DFT results

NiAl<sub>2</sub>TeO<sub>6</sub> (space group C2/c, #15); r2SCAN+U; shear modulus μ: 61.3 GPa; Young's modulus (Y): 157 GPa; Poisson ratio: 0.28; crystallographic density D<sub>x</sub>: 4.89 g/cm3; bulk modulus: 119 GPa; universal anisotropy factor A<sub>U</sub>: 0.68
Ca3EuN2I2 (space group Pm); r²SCAN; number of electrons in occupied 5p states per I atom: 5.5; occupied I 5p band centre relative to the VBM: -5.10 eV
Sr<sub>3</sub>GeO<sub>5</sub> (space group P-43m, #215); r²SCAN; electron effective mass m*: 0.41 m₀
(C<sub>6</sub>H<sub>10</sub>N<sub>2</sub>)(ClO<sub>4</sub>)<sub>2</sub> (space group P-1, #2); r2SCAN+rVV10; effective mass of holes at 2° to the a-axis: 1.5 m₀; effective mass of holes at an angle of 8° to [111]: 12 m₀
Y<sub>4</sub>Ir<sub>3</sub>Cu (space group P4/mmm, #123); r²SCAN; Y 4d partial density of states at the Fermi level per eV per Y atom: 0.43; Ir 5d partial density of states at the Fermi level per eV per Ir atom: 0.47; Cu 3d partial density of states at the Fermi level per eV per Cu atom: 0.11
Sc<sub>2</sub>Cu<sub>6</sub>Al (space group P-3m1, #164); r²SCAN; ⟨q<sub>Bader</sub>⟩(Sc): 1.60 e; ⟨q<sub>Bader</sub>⟩(Cu): -0.72 e; ⟨q<sub>Bader</sub>⟩(Al): 1.12 e
C<sub>3</sub>H<sub>6</sub>BiI<sub>2</sub>NS<sub>2</sub> (space group C2/c, #15); r2SCAN+rVV10; Pugh's ratio B/G: 2.31; longitudinal wave velocity: 2.20 km/s; v<sub>t</sub>: 1.15 km/s; mean sound velocity v<sub>m</sub>: 1.29 km/s; θ<sub>Debye</sub>: 147 K; glass limit of κ<sub>lat</sub>: 0.37 W m-1 K-1
SrYCuSe3 (space group Cmcm); r²SCAN; electron effective mass m*: 0.63 m₀
Sc<sub>5</sub>Sn<sub>2</sub>Bi (space group I4/mcm, #140); r²SCAN; N(E<sub>F</sub>): 0.79 per eV per atom
Pd<sub>3</sub>RhO<sub>6</sub> (space group Cmmm, #65); r²SCAN; maximum spin moment within an atomic sphere: 0.46 μ_B
RuZnSn (space group I4/mmm, #139); r²SCAN; electric field gradient V<sub>zz</sub> at Ru: -5.39 ×10²¹ V/m²; asymmetry parameter of the electric field gradient at Ru: 0.00; absolute value of eQV_zz/h at the ruthenium nucleus: 59.9 MHz; highest ν<sub>NQR</sub>(Ru): 18.0 MHz; electric field gradient V<sub>zz</sub> at Zn: 9.94 ×10²¹ V/m²; asymmetry parameter of the electric field gradient at Zn: 0.52
Ca3NiCu8 (space group R-3m); r²SCAN; shear modulus μ: 33.1 GPa; Young's modulus (Y): 88.4 GPa; Poisson ratio: 0.34; crystallographic density D<sub>x</sub>: 6.11 g/cm3; bulk modulus: 89.2 GPa; universal anisotropy factor A<sub>U</sub>: 0.21
Sc<sub>2</sub>FeIr<sub>5</sub>B<sub>2</sub> (space group P4/mbm, #127); r²SCAN (remark: metallic, and in good metals electrons carry most of the heat); Pugh's ratio B/G: 2.15; longitudinal wave velocity: 5.37 km/s; v<sub>t</sub>: 2.88 km/s; mean sound velocity v<sub>m</sub>: 3.21 km/s; θ<sub>Debye</sub>: 404 K; glass limit of κ<sub>lat</sub>: 1.1 W m-1 K-1
BaSrPdO<sub>3</sub> (space group Imm2, #44); r²SCAN; Pugh's ratio B/G: 1.94; longitudinal wave velocity: 5.18 km/s; v<sub>t</sub>: 2.86 km/s; mean sound velocity v<sub>m</sub>: 3.19 km/s; θ<sub>Debye</sub>: 374 K; glass limit of κ<sub>lat</sub>: 0.94 W m-1 K-1
ZrAu (space group P4/nmm); r²SCAN; volume: 19.9 Å^3/atom
PuNi3-type GdFe<sub>3</sub> (space group R-3m, #166); r²SCAN; product of resistivity and electron mean free path along the least favourable axis: 26.9 ×10⁻¹⁶ Ω m²; degree of transport spin polarisation: -67 %